Formula, Space group, Case, Functional, Remark, "Change in relaxed cleavage energy per tellurium atom (energy of segregation from the crystal to the cleaved surface, negative means embrittlement) [eV]", Relative change in relaxed cleavage energy compared with the pristine crystal [%]
cubic Rh, Fm-3m, "(111) cleavage through a layer of substitutional Te on Rh sites, Te coverage 4.0 atoms nm⁻² or 1 per 4 primitive 1×1 cells, no net cell charge, cleavage through a 2.19 Å interlayer gap", DFT (r2SCAN), this method missed its lab check, -2.00, -28.2